DFT results

NiPd$_3$Zn$_4$As$_4$ (P$\bar{4}$3m) by r²SCAN (remark: doubtful) => energy of mixing from NiZnAs and PdZnAs in the F-43m structure -8.243 meV/atom